Calculated properties

Sc3C (C2/m, #12) by DFT-r2SCAN → modulus of elasticity in shear 41 GPa, Young modulus 104 GPa
Nd3PS3 (R3c, #161), spin polarisation off by DFT-r2SCAN → modulus of elasticity in shear 45.9 GPa, Young modulus 115 GPa
TmCuMo2O8 (I-4, #82) by DFT-r2SCAN → modulus of elasticity in shear 14 GPa, Young modulus 39 GPa
Pb2OSe (C2/c, #15) by DFT-r2SCAN → modulus of elasticity in shear 12 GPa, Young modulus 33 GPa
CsAs2Te4 (P-1) by r²SCAN+rVV10 → modulus of elasticity in shear 7 GPa, Young modulus 19 GPa
Cs2Cd3Te4 (Ibam, #72) by r²SCAN+rVV10 → modulus of elasticity in shear 10 GPa, Young modulus 26 GPa
MnCo2Ni8 (C2/m, #12) by DFT-r2SCAN → modulus of elasticity in shear 101 GPa, Young modulus 260 GPa
Na2Ni3O5 (P-1) by r²SCAN+U → modulus of elasticity in shear 89 GPa, Young modulus 220 GPa
BaPtGe3 (I4mm, #107) by DFT-r2SCAN → modulus of elasticity in shear 46 GPa, Young modulus 116 GPa
AuBi2 (Pa-3, #205) by r²SCAN+rVV10 → modulus of elasticity in shear 20 GPa, Young modulus 54 GPa
KPdP (P21/c, #14) by DFT-r2SCAN → modulus of elasticity in shear 14 GPa, Young modulus 35 GPa
Y3VO6 (R-3, #148) by r²SCAN+U → modulus of elasticity in shear 26 GPa, Young modulus 73 GPa
Sr2Fe3O8 (P-1, #2) by DFT-r2SCAN → modulus of elasticity in shear 47 GPa, Young modulus 121 GPa
Mg4W2O9 (C2/c, #15) by r²SCAN+U → modulus of elasticity in shear 77 GPa, Young modulus 198 GPa
zincblende GaAs (F-43m, #216) by r²SCAN+rVV10 → modulus of elasticity in shear 48 GPa, Young modulus 118 GPa; vs observed: shear modulus 46.6 GPa, Young's modulus 123 GPa
AuScO2 (R-3m) by DFT-r2SCAN → modulus of elasticity in shear 44 GPa, Young modulus 121 GPa